{"compound": "Lu8O8STe3", "space_group": "P4/mmm", "method": "WC", "calculated smallest direct gap [eV]": 1.139}